We ran DD-r²SCANH with spin-orbit coupling on LiO₃PbRb (space group Cmcm) and found that its smallest vertical gap relative to the band gap E_g, both from DD-r2SCANH is 0.00 eV. When KPF6 (space group R-3) is calculated with DD-r²SCANH, the smallest vertical gap relative to the band gap E_g, both from DD-r2SCANH is 0.00 eV. When chalcopyrite CuGaTe2 (space group I-42d) is calculated with DD-r²SCANH with spin-orbit coupling, the smallest vertical gap relative to the band gap E_g, both from DD-r2SCANH is 0.00 eV. We ran DD-r²SCANH with spin-orbit coupling on Ag₂BaGeS₄ (space group I4̄2m) and found that its smallest vertical gap relative to the band gap E_g, both from DD-r2SCANH is 0.28 eV. When spinel ZnIn2O4 (space group Fd-3m) is calculated with DD-r²SCANH with spin-orbit coupling, the smallest vertical gap relative to the band gap E_g, both from DD-r2SCANH is 0.02 eV. We ran DD-r²SCANH with spin-orbit coupling on YAG (YAG) (space group Ia3̄d) and found that its smallest vertical gap relative to the band gap E_g, both from DD-r2SCANH is 0.00 eV. We ran DD-r²SCANH with spin-orbit coupling on As₂Ba (space group Pc) and found that its smallest vertical gap relative to the band gap E_g, both from DD-r2SCANH is 0.02 eV. We ran DD-r²SCANH with spin-orbit coupling on chalcopyrite AgGaSe2 (space group I-42d) and found that its smallest vertical gap relative to the band gap E_g, both from DD-r2SCANH is 0.00 eV. We ran DD-r²SCANH with spin-orbit coupling on AgNa₅O₄ (space group C2/m) and found that its smallest vertical gap relative to the band gap E_g, both from DD-r2SCANH is 0.08 eV. When AlBa₂S₅Sb (space group Pnma) is calculated with DD-r²SCANH with spin-orbit coupling, the smallest vertical gap relative to the band gap E_g, both from DD-r2SCANH is 0.20 eV. When F₅InSr (space group C2/c) is calculated with DD-r²SCANH with spin-orbit coupling, the smallest vertical gap relative to the band gap E_g, both from DD-r2SCANH is 0.00 eV. We ran DD-r²SCANH with spin-orbit coupling on IrSbS (space group Pca21) and found that its smallest vertical gap relative to the band gap E_g, both from DD-r2SCANH is 0.49 eV.